Simulation summary

With PBEsol on rescaled r²SCAN geometries, we obtain for the substitutional Ru-Cl pair (both on Cu sites) in cubic Cu (copper) (No. 225) (supercell of 108 sites, pair distance 4.49 Å, ideal sites 4.37 Å apart, 2 shared host neighbours) (remark: the same calculation in r2SCAN missed its lab check on indium's pairs in Cu and Ag; the interaction reaches far, so further shells and periodic images may matter) a binding energy E_b (positive values indicate an attractive interaction) of 0.076 eV. Calculations on the complex of substitutional Si_Al with off-centre F_Al in cubic Al (aluminum) (No. 225) (108-site cell, d_pair = 2.59 Å, site-to-site distance 2.82 Å, no host neighbors in common, CN(F–Al) = 2) with PBEsol on rescaled r²SCAN geometries (remark: the same calculation in r2SCAN missed its lab check on indium's pairs in Cu and Ag; takes r2SCAN's k-mesh correction, which is too large for this functional; may include binding to the vacancy beside F) yield a binding energy E_b (positive values indicate an attractive interaction) of -0.098 eV.